Calculations on CsRbSnI6 (#216) with DFT-PBE yield a bulk modulus K of 9 GPa.
With MACE-MPA-0 (machine-learned potential), we obtain for CoCuAl (#107) a bulk modulus K of 151 GPa.
With PET-MAD-S 1.6+D3(BJ) (machine-learned potential), we obtain for MgZnCl4 (#12) a bulk modulus K of 25 GPa.
Calculations on MgZnSiGeO6 (R3) with MACE-MPA-0 (machine-learned potential) yield a bulk modulus K of 172 GPa.
Calculations on TiAl2GaO6 (#146) with SevenNet-l3i5 (machine-learned potential) yield a bulk modulus K of 218 GPa.
With MACE-MPA-0 (machine-learned potential), we obtain for Mg2Cd2HgTe5 (#160) a bulk modulus K of 33 GPa.
With PET-MAD-S 1.6+D3(BJ) (machine-learned potential), we obtain for In4Al3GaSb8 (#119) a bulk modulus K of 47 GPa.
Calculations on Ag4I3Br (#221) with SevenNet-0 (machine-learned potential) yield a bulk modulus K of 38 GPa.
With DFT-PBEsol, we obtain for Ga2Al2SiO8 (#12) a bulk modulus K of 184 GPa.
With DFT-PBEsol, we obtain for Zn4Se2TeS (I-42m) a bulk modulus K of 64 GPa.
With PET-OMat-S (machine-learned potential), we obtain for CoNiGeSi (#25) (remark: doubtful: it relaxed to a cell whose proportions differ from the given one's by over 8%) a bulk modulus K of 164 GPa.
With DFT-r2SCAN, we obtain for InAlPAs (#25) a bulk modulus K of 73 GPa.